Calculated properties

TiGeSi2O8 [#71] ((001) plane strained biaxially by +1.6%, remaining dimensions unchanged) was studied in r²SCAN, where its strain energy equals 11.23 meV per atom and its average in-plane stress (tensile positive) equals 12.27 GPa.
Within GGA-PBEsol, Al2BAs3 [#44] ((100) plane strained biaxially by +1%) is found to have a strain energy of 2.453 meV per atom and an average in-plane stress (tensile positive) of 2.025 GPa.
GeSi3C3Sn [#8] ((010) plane strained biaxially by +1%) was studied in SevenNet-0 (machine-learned potential), where its strain energy equals 1.940 meV per atom and its average in-plane stress (tensile positive) equals 2.266 GPa.
Within r2SCAN+D3(BJ), In4Al2P3Sb3 [#156] (-0.8% [11-20] uniaxial strain) is found to have a strain energy of 0.311 meV per atom and a uniaxial normal stress (compression negative) of -0.562 GPa.
K3In2Br5 [#139] (+3.38% shear deformation between [110] and [001]) was studied in CAM-B3LYP, where its strain energy equals 0.632 meV per atom and its stress in shear equals 0.158 GPa.
Within PET-OMAD-S+D3(BJ) (machine-learned potential), BaAgSeF [#129] (+1% [100] uniaxial strain) is found to have a strain energy of 0.447 meV per atom and a uniaxial normal stress (compression negative) of 0.697 GPa.
SnSi7 [R3m] (-1% biaxial strain in the (0001) plane) was studied in PET-MAD-S 1.6 (machine-learned potential), where its strain energy equals 2.409 meV per atom and its average in-plane stress (tensile positive) equals -1.798 GPa.
rhombohedral BaTiO3 [#160] ((10-10) plane strained biaxially by +3%, remaining dimensions unchanged) was studied in mBEEF, where its strain energy equals 15.30 meV per atom and its average in-plane stress (tensile positive) equals 6.142 GPa.
Within PET-OMAD-S (machine-learned potential), CrB4 [#71] ((001) plane strained biaxially by -0.8%) is found to have a strain energy of 1.759 meV per atom and an average in-plane stress (tensile positive) of -4.937 GPa.
Within r²SCAN, hafnon (HfSiO4) (+1% [001] uniaxial strain) is found to have a strain energy of 1.328 meV per atom and a uniaxial normal stress (compression negative) of 3.916 GPa.
Within GGA-PBEsol, ScAlN2 [C2/m] (-1% uniaxial strain along [100]) is found to have a strain energy of 1.479 meV per atom and a uniaxial normal stress (compression negative) of -4.611 GPa.
SnGe5 [#44] ((010) plane strained biaxially by +3%) was studied in HSEsol, where its strain energy equals 20.66 meV per atom and its average in-plane stress (tensile positive) equals 4.344 GPa.
antifluorite Li2Te ((001) plane strained biaxially by -1%) was studied in r²SCAN, where its strain energy equals 0.797 meV per atom and its average in-plane stress (tensile positive) equals -0.561 GPa.
Within DFT-LDA, AgHg2InS4 [#121] (+3% [001] uniaxial strain) is found to have a strain energy of 1.751 meV per atom and a uniaxial normal stress (compression negative) of 0.834 GPa.
Within Stillinger-Weber (force field), sphalerite-type CdSe (+1.5% [111] uniaxial strain) is found to have a strain energy of 1.693 meV per atom and a uniaxial normal stress (compression negative) of 1.309 GPa.
Within PET-MAD-S 1.6 (machine-learned potential), SrAlF6 [#225] ((001) plane strained biaxially by +2.4%) is found to have a strain energy of 8.620 meV per atom and an average in-plane stress (tensile positive) of 2.955 GPa.
Within r2SCAN+rVV10, ordered PbSnS1.5Se0.5 [#166] (ε = -4.5% along [0001], all other strain components zero) is found to have a strain energy of 14.28 meV per atom and a uniaxial normal stress (compression negative) of -3.991 GPa.
Within SevenNet-l3i5 (machine-learned potential), inverse perovskite La3InO (+1.5% [110] uniaxial strain) is found to have a strain energy of 0.859 meV per atom and a uniaxial normal stress (compression negative) of 0.681 GPa.
AlPS3Se [#1] ((001) plane strained biaxially by +0.8%) was studied in r²SCAN, where its strain energy equals 0.207 meV per atom and its average in-plane stress (tensile positive) equals 0.177 GPa.
Within PET-MAD-S 1.6 (machine-learned potential), zinc-blende BP (ε = +2% along [110], all other strain components zero) is found to have a strain energy of 5.671 meV per atom and a uniaxial normal stress (compression negative) of 7.539 GPa.
K2RbBiF6 [#146] ((11-20) plane strained biaxially by +3%) was studied in DFT-LDA, where its strain energy equals 3.512 meV per atom and its average in-plane stress (tensile positive) equals 0.942 GPa.
Within DFT-LDA, GeSe [#166] (+1.2% shear deformation between [1-100] and [11-20]) is found to have a strain energy of 0.474 meV per atom and a stress in shear of 0.517 GPa.
Within GFN1-xTB (tight binding), TiS3 [#63] ((010) plane strained biaxially by +0.75%) (remark: doubtful: it relaxed to a cell whose proportions differ from the given one's by over 8%) is found to have a strain energy of 0.926 meV per atom and an average in-plane stress (tensile positive) of 1.212 GPa.
Within BKS (force field), moganite (SiO2) [#15] ((100) plane strained biaxially by +1.5%) (remark: doubtful) is found to have a strain energy of 2.357 meV per atom and an average in-plane stress (tensile positive) of 2.054 GPa.
Li2TaBiO6 [#146] ((0001) plane strained biaxially by +1.5%, remaining dimensions unchanged) was studied in MACE-MPA-0 (machine-learned potential), where its strain energy equals 3.650 meV per atom and its average in-plane stress (tensile positive) equals 3.273 GPa.
Within GFN1-xTB (tight binding), Ti6O [#162] (-2% [11-20] uniaxial strain) is found to have a strain energy of 2.856 meV per atom and a uniaxial normal stress (compression negative) of -3.318 GPa.
Within PET-MAD-S 1.6 (machine-learned potential), NbSbP2O10 [#99] ((001) plane strained biaxially by +0.8%) is found to have a strain energy of 1.663 meV per atom and an average in-plane stress (tensile positive) of 2.878 GPa.
SrCaYAgSe4 [#10] ((001) plane strained biaxially by +1.6%) was studied in r²SCAN, where its strain energy equals 3.848 meV per atom and its average in-plane stress (tensile positive) equals 1.439 GPa.
Cs4Sn3PbSb4 [#156] ((10-10) plane strained biaxially by -2.4%) was studied in r²SCAN, where its strain energy equals 5.478 meV per atom and its average in-plane stress (tensile positive) equals -0.877 GPa.
Hg2Mg4SeTe5 [#156] (+1.6% [11-20] uniaxial strain) was studied in GGA-PBEsol, where its strain energy equals 0.760 meV per atom and its uniaxial normal stress (compression negative) equals 0.480 GPa.
Within PET-OMat-S (machine-learned potential), ordered Sr0.25Ca0.75O [#221] ((001) plane strained biaxially by +2%) is found to have a strain energy of 7.310 meV per atom and an average in-plane stress (tensile positive) of 3.696 GPa.
Mg3N2 [#194] ((0001) plane strained biaxially by +3%) was studied in optB88-vdW, where its strain energy equals 18.07 meV per atom and its average in-plane stress (tensile positive) equals 6.849 GPa.